{"formula": "GaN: GaN with 1 Al and 2 H added, and 1 Ga removed, in charge state +2, structure b83d3d", "xc": "PBEsol", "energy from the start [eV]": -0.18}
{"formula": "Li3LaP2", "sg": "P-3m1", "xc": "r2SCAN", "net moment [μB per atom]": 0.00}
{"formula": "MgNiSn", "sg": "#62", "xc": "r2SCAN", "calculated band gap [eV]": 0.00}
{"formula": "AuTh2N2H", "sg": "#160", "xc": "r2SCAN+rVV10", "net moment [μB per atom]": 0.00}